Simulation summary

We ran DFT (r2SCAN) on Cu (Fm-3m) (in shear on (110) along [001], other stresses relaxed) and found that its strain normal to the plane (at 1.4% shear strain) is 0.0 %, its strain normal to the plane (at 3.5% shear strain) is 0.0 %, its strain normal to the plane (at 7% shear strain) is -0.1 %, its strain normal to the plane (at 10.5% shear strain) is -0.2 %, its strain normal to the plane (at 14% shear strain) is -0.4 % and its strain normal to the plane (at 17.5% shear strain) is -0.7 %.
We ran DFT (r2SCAN) on an ordered alloy with As on 1 of 8 N sites in AlN (P63mc) (wurtzite structure, neutral Al8N7As cell of symmetry P3m1, in shear on (10-10) along [-12-10], other stresses relaxed) and found that its strain normal to the plane (at 1.4% shear strain) is 0.0 %, its strain normal to the plane (at 3.5% shear strain) is 0.1 %, its strain normal to the plane (at 7% shear strain) is 0.4 %, its strain normal to the plane (at 10.5% shear strain) is 0.9 %, its strain normal to the plane (at 14% shear strain) is 1.6 % and its strain normal to the plane (at 15.8% shear strain) is 2.0 %.
We ran DFT (r2SCAN) on an ordered alloy with aluminum at a site fraction x = 1/8 on the gallium sublattice of GaN (P6₃mc, hexagonal) (WZ structure, P3m1 Ga₇AlN₈ cell, charge state q = 0, (10-10)[-12-10] shear loading, other σij = 0) and found that its strain normal to the plane (at 21% shear strain) is 2.5 %, its strain normal to the plane (at 24.5% shear strain) is 3.1 %, its strain normal to the plane (at 28% shear strain) is 3.6 % and its strain normal to the plane (at 31.5% shear strain) is 4.1 %.
When Si (Fd-3m, cubic) (under equibiaxial tensile strain in the (110) plane, relaxed along the normal) is calculated with DFT (r2SCAN), the strain normal to the plane (at 12% biaxial strain) is -3.0 %, the strain normal to the plane (at 14% biaxial strain) is -3.1 %, the strain normal to the plane (at 16% biaxial strain) is -3.2 %, the strain normal to the plane (at 18% biaxial strain) is -3.4 %, the strain normal to the plane (at 20% biaxial strain) is -3.6 % and the strain normal to the plane (at 22% biaxial strain) is -3.9 %.
We ran DFT (r2SCAN) on TiN (Fm-3m, cubic) ((110)[1-10] shear with a fixed superimposed hydrostatic pressure of 8 GPa, other stresses relaxed to their hydrostatic values, stress and strain in excess of the hydrostatic preload) (remark: past the first instability in r2SCAN) and found that its strain normal to the plane (at 14% shear strain) is 2.8 %, its strain normal to the plane (at 17.5% shear strain) is 4.5 %, its strain normal to the plane (at 21% shear strain) is 6.4 %, its strain normal to the plane (at 24.5% shear strain) is 8.5 % and its strain normal to the plane (at 28% shear strain) is 10.6 %.
When HfO2 (P21/c) (baddeleyite structure, axes a < b < c, β = 100°, in shear on (110) along [00-1], other stresses relaxed) is calculated with DFT (r2SCAN), the strain normal to the plane (at 1.4% shear strain) is 0.0 %, the strain normal to the plane (at 3.5% shear strain) is -0.1 %, the strain normal to the plane (at 7% shear strain) is -0.1 %, the strain normal to the plane (at 8.8% shear strain) is -0.2 %, the strain normal to the plane (at 10.5% shear strain) is -0.1 % and the strain normal to the plane (at 11.3% shear strain) is -0.1 %.
When an ordered alloy with sulfur at a site fraction x = 1/8 on the phosphorus sublattice of InP (F-43m, cubic) (cell formula In₈P₇S, SG F-43m, charge 0, shear plane (111), shear direction [11-2], other σij = 0) is calculated with DFT (r2SCAN), the strain normal to the plane (at 1.4% shear strain) is 0.0 %, the strain normal to the plane (at 3.5% shear strain) is 0.1 %, the strain normal to the plane (at 7% shear strain) is 0.3 %, the strain normal to the plane (at 10.5% shear strain) is 0.5 %, the strain normal to the plane (at 14% shear strain) is 0.5 % and the strain normal to the plane (at 17.5% shear strain) is 0.5 %.
When Rh (Fm-3m, cubic) ((111)[11-2] shear with a fixed superimposed hydrostatic pressure of 8 GPa, other stresses relaxed to their hydrostatic values, stress and strain in excess of the hydrostatic preload) is calculated with DFT (r2SCAN), the strain normal to the plane (at 1.4% shear strain) is 0.0 %, the strain normal to the plane (at 3.5% shear strain) is 0.1 %, the strain normal to the plane (at 7% shear strain) is 0.3 %, the strain normal to the plane (at 10.5% shear strain) is 0.8 %, the strain normal to the plane (at 12.2% shear strain) is 1.1 % and the strain normal to the plane (at 14% shear strain) is 1.4 %.
We ran DFT (r2SCAN) on TiSi₂ (Fddd, orthorhombic) (structure type C54, axis convention c > a > b, shear plane (011), shear direction [0-11], other σij = 0) and found that its strain normal to the plane (at 1.4% shear strain) is 0.0 %, its strain normal to the plane (at 3.5% shear strain) is 0.1 %, its strain normal to the plane (at 7% shear strain) is 0.5 %, its strain normal to the plane (at 10.5% shear strain) is 1.0 %, its strain normal to the plane (at 14% shear strain) is 1.6 % and its strain normal to the plane (at 17.5% shear strain) is 2.4 %.
When Ga₂O₃ (C2/m, monoclinic) (beta gallium oxide type, a longest, b shortest, beta = 104 deg, shear loading on (100) parallel to [001], all other strains free to relax) is calculated with DFT (r2SCAN), the strain normal to the plane (at 21% shear strain) is 5.0 %, the strain normal to the plane (at 21.9% shear strain) is 5.7 % and the strain normal to the plane (at 22.3% shear strain) is 6.1 %.
When Al2O3 (R-3c) (corundum-type structure, in biaxial tension in (10-10), equal strains in the plane, free along its normal) is calculated with DFT (r2SCAN) (remark: past the first instability in r2SCAN), the strain normal to the plane (at 9.4% biaxial strain) is -4.1 %, the strain normal to the plane (at 9.8% biaxial strain) is -4.3 %, the strain normal to the plane (at 10% biaxial strain) is -4.3 %, the strain normal to the plane (at 10.2% biaxial strain) is -4.4 %, the strain normal to the plane (at 10.5% biaxial strain) is -4.4 % and the strain normal to the plane (at 11% biaxial strain) is -4.2 %.
When Ru (P63/mmc) (under a constant hydrostatic tension of 2 GPa, in shear on (0001) along [1-100], other stresses relaxed, stress and strain counted from the hydrostatic state) is calculated with DFT (r2SCAN), the strain normal to the plane (at 17.5% shear strain) is 2.5 %.
We ran DFT (r2SCAN) on an ordered alloy with antimony at a site fraction x = 1/4 on the arsenic sublattice of GaAs (F-43m, cubic) (cell formula Ga₄As₃Sb, SG P-43m, charge 0, shear plane (111), shear direction [11-2], other σij = 0) and found that its strain normal to the plane (at 42% shear strain) is -1.3 %.
When Ir (Fm-3m, cubic) (fully relaxed (110)[1-10] shear deformation) is calculated with DFT (r2SCAN) (remark: past the first instability in r2SCAN), the strain normal to the plane (at 31.5% shear strain) is -0.6 %.
When C (Fd-3m) (under a constant hydrostatic pressure of 4 GPa, in shear on (111) along [11-2], other stresses relaxed, stress and strain counted from the hydrostatic state) is calculated with DFT (r2SCAN), the strain normal to the plane (at 21% shear strain) is 1.5 %, the strain normal to the plane (at 24.5% shear strain) is 2.0 %, the strain normal to the plane (at 28% shear strain) is 2.4 %, the strain normal to the plane (at 31.5% shear strain) is 2.8 % and the strain normal to the plane (at 33.2% shear strain) is 3.0 %.
When ZnO (P6₃mc, hexagonal) (WZ, (11-22)[11-2-3] shear loading, other σij = 0) is calculated with DFT (r2SCAN), the strain normal to the plane (at 17.5% shear strain) is 0.9 %, the strain normal to the plane (at 18.4% shear strain) is 0.8 %, the strain normal to the plane (at 19.2% shear strain) is 0.6 % and the strain normal to the plane (at 21% shear strain) is -1.1 %.
When Fe (Im-3m, cubic) (fully relaxed (001)[100] shear deformation) is calculated with DFT (PBEsol), the strain normal to the plane (at 1.4% shear strain) is 0.0 %, the strain normal to the plane (at 3.5% shear strain) is 0.1 %, the strain normal to the plane (at 7% shear strain) is 0.3 %, the strain normal to the plane (at 10.5% shear strain) is 0.7 %, the strain normal to the plane (at 14% shear strain) is 1.4 % and the strain normal to the plane (at 17.5% shear strain) is 2.0 %.
When WSi2 (I4/mmm) (C11b structure, in biaxial tension in (100), equal strains in the plane, free along its normal) is calculated with DFT (r2SCAN) (remark: past the first instability in r2SCAN), the strain normal to the plane (at 10% biaxial strain) is -4.9 %, the strain normal to the plane (at 11.4% biaxial strain) is -5.9 %, the strain normal to the plane (at 12% biaxial strain) is -6.3 %, the strain normal to the plane (at 13% biaxial strain) is -7.3 % and the strain normal to the plane (at 14% biaxial strain) is -9.7 %.
We ran DFT (r2SCAN) on NbN (Fm-3m, cubic) (fully relaxed (111)[11-2] shear deformation) (remark: in r2SCAN the structure is unstable, or nearly so, even before it's strained) and found that its strain normal to the plane (at 1.4% shear strain) is 0.0 %, its strain normal to the plane (at 3.5% shear strain) is 0.1 %, its strain normal to the plane (at 7% shear strain) is 0.7 %, its strain normal to the plane (at 8.8% shear strain) is 1.2 %, its strain normal to the plane (at 9.4% shear strain) is 1.5 % and its strain normal to the plane (at 10.5% shear strain) is 2.1 %.
We ran DFT (r2SCAN) on CoSi₂ (Fm-3m, cubic) (CaF2-type, under pure shear stress on (001) along [110]) (remark: the structure may change to another form before the highest stress; past the first instability in r2SCAN) and found that its strain normal to the plane (at 31.5% shear strain) is -0.4 %, its strain normal to the plane (at 35% shear strain) is 0.4 %, its strain normal to the plane (at 38.5% shear strain) is 1.5 %, its strain normal to the plane (at 40.2% shear strain) is 1.8 % and its strain normal to the plane (at 42% shear strain) is 19.2 %.
When AlRu (Pm-3m, cubic) (fully relaxed (123)[11-1] shear deformation) is calculated with DFT (r2SCAN) (remark: run without spin, though a magnetic state lies lower at the highest stress; past the first instability in r2SCAN), the strain normal to the plane (at 21% shear strain) is 2.9 %, the strain normal to the plane (at 24.5% shear strain) is 4.4 %, the strain normal to the plane (at 26% shear strain) is 5.0 %, the strain normal to the plane (at 28% shear strain) is 6.0 % and the strain normal to the plane (at 31.5% shear strain) is 7.6 %.
When SiC (P6₃mc, hexagonal) (4H structure, (10-10) plane under equal biaxial tensile strain, unconstrained out of plane) is calculated with DFT (r2SCAN) (remark: past the first instability in r2SCAN), the strain normal to the plane (at 16% biaxial strain) is -3.1 %, the strain normal to the plane (at 18% biaxial strain) is -3.4 %, the strain normal to the plane (at 20% biaxial strain) is -3.7 %, the strain normal to the plane (at 22% biaxial strain) is -4.2 % and the strain normal to the plane (at 24% biaxial strain) is -4.7 %.
We ran DFT (r2SCAN) on SiO2 (P3121) (α-quartz structure, in biaxial tension in (10-10), equal strains in the plane, free along its normal) and found that its strain normal to the plane (at 0.8% biaxial strain) is -0.3 %, its strain normal to the plane (at 2% biaxial strain) is -0.4 %, its strain normal to the plane (at 4% biaxial strain) is -0.4 %, its strain normal to the plane (at 4.5% biaxial strain) is -0.2 %, its strain normal to the plane (at 5% biaxial strain) is -0.1 % and its strain normal to the plane (at 6% biaxial strain) is -0.5 %.
We ran DFT (r2SCAN) on W (Im-3m, cubic) ((112)[-1-11] shear with a fixed superimposed hydrostatic pressure of 8 GPa, other stresses relaxed to their hydrostatic values, stress and strain in excess of the hydrostatic preload) and found that its strain normal to the plane (at 19.2% shear strain) is 1.8 % and its strain normal to the plane (at 21% shear strain) is 2.0 %.